DFT results

| Crystal | Space group | System | Theory | Q$_{Bader}$(Nb), q = +2 [e] | Q$_{Bader}$(Nb), q = +1 [e] | Q$_{Bader}$(Nb), q = 0 [e] | Q$_{Bader}$(Nb), q = -1 [e] |
|---|---|---|---|---|---|---|---|
| BiSbTe3 | P2/m | Nb on Sb's site, an ordered alloy | r2SCAN+rVV10 | 1.43 | 1.34 | 1.22 | 1.08 |